DFT results

PBE predicts that orthorhombic thallium cadmium triiodide (space group Pnma) has a formation enthalpy of -0.61 eV per atom.

r²SCAN predicts that Na3Al3Sb4 (space group I-43d) has a formation enthalpy of -0.26 eV per atom.

r²SCAN gives triclinic CrVMoO7 (space group P-1) a formation enthalpy of -2.33 eV per atom.

PBE gives triclinic SrGa2SiSe6 (space group P1) a formation enthalpy of -0.84 eV per atom.

r²SCAN gives hexagonal Ta3W2Ge3C (space group P63/mcm) a formation enthalpy of -0.23 eV per atom.

r2SCAN+rVV10 gives trigonal AgLuTe2 (space group P-3m1) a formation enthalpy of -0.99 eV per atom.

r2SCAN+rVV10 gives triclinic Ac6RuI10 (space group P-1) a formation enthalpy of -1.49 eV per atom.

r²SCAN predicts that rhombohedral Na3Co4O8 (space group R-3m) has a formation enthalpy of -1.53 eV per atom.

r2SCAN+rVV10 gives monoclinic CsBaAsP6 (space group P21/m) a formation enthalpy of -0.55 eV per atom.

r2SCAN+U predicts that triclinic Ag2VO4 (space group P-1) has a formation enthalpy of -1.29 eV per atom.

r²SCAN predicts that orthorhombic barium metatantalate (space group Amm2) has a formation enthalpy of -3.26 eV per atom.

r2SCAN+U predicts that triclinic Cs3Co2O5 (space group P1) has a formation enthalpy of -1.36 eV per atom.

r2SCAN+rVV10 predicts that monoclinic CuI2Cl (space group Cm) has a formation enthalpy of -0.20 eV per atom.

r2SCAN+rVV10 gives AgZn2InTe4 (space group I-4) a formation enthalpy of -0.42 eV per atom.

r2SCAN+rVV10 gives tetragonal LaMnSnF (space group P4/nmm) a formation enthalpy of -1.86 eV per atom.

r²SCAN gives BaHgO2 (space group P6322) a formation enthalpy of -1.73 eV per atom.

r2SCAN+U gives triclinic lithium cobalt silicate (space group P1) a formation enthalpy of -2.43 eV per atom.

vdW-DF-cx predicts that monoclinic PbSbO2I (space group C2/m) (no spin) has a formation enthalpy of -1.16 eV per atom.

r2SCAN+U+rVV10 gives orthorhombic MnBrCl (space group P21212) a formation enthalpy of -1.41 eV per atom.

r²SCAN gives Ti2CS MAX phase a formation enthalpy of -1.43 eV per atom.

r²SCAN predicts that rhombohedral Tl3TaS4 (space group R32) has a formation enthalpy of -0.79 eV per atom.

In the lab, SrZrO3 (Pnma) shows a formation enthalpy of -1767.3 kJ/mol (298 K). PBE gives orthorhombic strontium zirconate (space group Pnma) a formation enthalpy of -3.29 eV per atom.

r²SCAN predicts that tetragonal KMn2SbTe (space group I4mm) has a formation enthalpy of -0.66 eV per atom.

r2SCAN+rVV10 gives triclinic Cs2Sr4I9 (space group P-1) a formation enthalpy of -1.82 eV per atom.

Measurements on NiP2 (C2/c) find a formation enthalpy of -129.3 kJ/mol (298 K, relative to white phosphorus). PBE gives monoclinic nickel diphosphide a formation enthalpy of -0.39 eV per atom.

r2SCAN+rVV10 gives monoclinic Bi3Ni4S3 (space group P21/m) a formation enthalpy of -0.32 eV per atom.

r2SCAN+rVV10 predicts that triclinic SnNbO3 (space group P-1) has a formation enthalpy of -2.23 eV per atom.

r²SCAN gives UPdSn (space group P63/mmc) a formation enthalpy of -0.55 eV per atom.

r²SCAN gives MnCo2Te (space group Fm-3m) a formation enthalpy of 0.07 eV per atom.

HSE06 gives rhombohedral ordered Cs1.5Rb0.5O (space group R3m) a formation enthalpy of -0.89 eV per atom.

r²SCAN gives orthorhombic V2Mn2FeB2 (space group Pmmn) a formation enthalpy of -0.49 eV per atom.

r2SCAN+rVV10 predicts that tetragonal NaNi2S2 (space group I4/mmm) has a formation enthalpy of -0.64 eV per atom.